Simulation summary

Task: estimate the HSE06 hybrid DFT result for missing O atom near the interface of amorphous HfO2 with amorphous InGa3Zn2O8 (0.9 Å from interface 2 in a-HfO2, coordinated by 2 Hf and 1 Zn) (remark: one site in one model; one charge is only metastable; not converged with the cell's size; this method missed its lab check; includes rebonding).
Answer: Franck–Condon (vertical) transition level from charge 0 to +1, above E_v of a-InGa3Zn2O8 1.42 eV, structural relaxation energy after vertical charging, q = 0 to q = +1 1.49 eV and configuration coordinate displacement ΔQ for the +1/0 transition 11.6 amu^½ Å